Calculated properties

According to PBEsol, a kink in the step along [001] on the (110) surface of W (Im-3m) (unreconstructed, from the vicinal (14 7 -1) surface with kinks 11.0 Å apart and terraces 6.7 Å wide, mean over the W atoms with 10 neighbours within 3.28 Å) has an outward displacement from the bulk site (normal to the vicinal surface) of -0.06 Å, a mean change in its bond lengths from the bulk of -1.6 % and a centre of its occupied d states (relative to the Fermi level) of -2.58 eV.
At the harmonic transition-state theory on optB88-vdW//rev-vdW-DF2 level, the reaction Cu(hfac)(cod)* → Cu(cod)* + hfac* on Al-terminated θ-CuAl2(001) precovered with 3.8 CH3 per nm² (1.83 nm² cell, cod: 1,5-cyclooctadiene, hfac: hexafluoroacetylacetonate) (remark: the same calculation in rev-vdW-DF2 missed its lab check on clean surfaces' barriers; the surface itself rearranges; the search may have missed a lower arrangement of the layer; may be too fast, as any rise to the separated fragments isn't counted) shows a log10 of the reaction probability per collision from the gas (300 °C, if the layer doesn't block it) of 0.0.